{"compound": "delta-tungsten mononitride", "space_group": "P-6m2", "method": "r²SCAN+SOC", "density of states within about 0.4 eV of the Fermi energy [states/eV per atom]": 0.514}
{"compound": "MnPt4Pd3", "space_group": "I4/mmm", "method": "vdW-DF2", "density of states within about 0.4 eV of the Fermi energy [states/eV per atom]": 1.112, "near-E_F spin polarization [%]": 14.41, "largest atomic spin magnetic moment [μ_B]": 3.562}
{"compound": "InGaAl3P5(100) surface", "space_group": "Imm2", "system": "7.8 Å film", "method": "r²SCAN+D4", "computed band-gap energy [eV]": 1.53}
{"compound": "La2Ni2Au", "space_group": "Cmmm", "method": "r²SCAN", "lattice parameter a [Å]": 3.970, "cell length b [Å]": 13.94, "unit cell dimension c [Å]": 3.875, "mass density [g/cm3]": 9.174, "average nearest-neighbor distance [Å]": 2.706, "minimum nearest-neighbour distance [Å]": 2.452}
{"compound": "V5W11", "space_group": "P4/mmm", "system": "neutral tungsten vacancy (site 3 of 4), 32-atom cell, W-rich", "method": "PET-MAD-S 1.6 (machine-learned potential)", "formation energy E_f [eV]": 4.08}
{"compound": "Cs2CuMnCl6(100) surface", "space_group": "I4/mmm", "system": "14.4 Å film", "method": "EV93", "net spin moment [Bohr magnetons per atom]": 0.40}
{"compound": "WInO4", "space_group": "P21/c", "method": "PET-OMat-S (machine-learned potential)", "atomic volume [Å^3/atom]": 12.7}
{"compound": "Hf3Si", "space_group": "Pm-3n", "system": "Ta substituting for Hf, 1 in 24", "method": "GGA-PBEsol", "energy of substitution [eV]": 0.16}
{"compound": "MgPbSSe", "space_group": "P2/m", "system": "antimony-for-selenium substitution, 1 in 8", "method": "r²SCAN", "lattice parameter a [Å]": 7.055, "cell length b [Å]": 4.021, "unit cell dimension c [Å]": 7.172, "average distance from the dopant site to its 6 nearest neighbors [Å]": 2.945, "volumetric strain based on volume per atom [%]": 1.654}
{"compound": "V4AgTe8(001) surface", "space_group": "F-43m", "system": "16.3 Å film", "method": "HSE06", "net spin moment [Bohr magnetons per atom]": 0.54}
{"compound": "TiSiC2", "space_group": "R3m", "method": "GGA-PBEsol", "atomic volume [Å^3/atom]": 11.6}
{"compound": "HfNbZn2", "space_group": "P4/mmm", "system": "titanium-for-hafnium substitution, 1 in 8", "method": "HSE06", "energy of substitution [eV]": -0.03}